Computed values

amorphous InGaZnO4 of low density (5.24 g/cm³), O atom (bonded to 1 In and 2 Ga at 1.81 to 2.64 Å), defect-free, quenched sample 4
functional: LAK on r2SCAN geometries
remark: such values missed their lab check; a learned potential made the glass
quadrupole coupling C_Q of ¹⁷O: 4.06 MHz